Computed values

r²SCAN+rVV10 with HSE06 band edges gives a hexagonal Ti(10-11)/trigonal MgO2H2(0001) Schottky contact (remark: this method failed a lab check: a barrier's change between two metals on one substrate) an electron barrier of 1.53 eV and a hole barrier of 5.02 eV.
r²SCAN+rVV10 gives 1L-MoS2/1L-WSe2 a binding energy of 17.66 meV/Å², a spacing of 3.485 Å and an interface dipole of 0.052 eV.
r²SCAN+rVV10 gives the interface between CuAu(101) and Li2O(111) (antifluorite structure) (remark: this method failed a lab check: a work of adhesion's change between two substrates) a work of separation of 0.66 J/m², a work of adhesion (at most twice the metal's surface energy) of 0.66 J/m² and a contact angle of 122 degrees.
HSE06 predicts that Zn in place of Ga at the interface of ErAs(001) on GaAs(001), ending in As (1.56×10¹⁴ per cm²) (remark: the Fermi level reaches a band edge; an idealized interface; the same calculation in r2SCAN failed its lab check on Si and Ge) has an electron barrier of 1.34 eV and a hole barrier of 0.01 eV.
r2SCAN gives the N-terminated diamond(001)/Ru interface an interface energy of 3.98 J/m².
r²SCAN+rVV10 gives a cubic ZnS(110)/tetragonal Ga2AsP(100) [zincblende (110)] stack a work of separation of 1.62 J/m², a shortest distance across of 2.34 Å and an interface dipole of 0.00 eV.
r²SCAN+rVV10 gives a tetragonal Mo5Si3(100)/TaN(11-20) (P-6m2) stack a work of separation of 4.09 J/m², a shortest distance across of 2.07 Å and a contact potential of -0.34 eV.
r²SCAN+rVV10 with HSE06 band edges predicts that the interface between Ir(111) and ZrO2(210) (polar orthorhombic hafnia structure) has an electron barrier of 2.85 eV.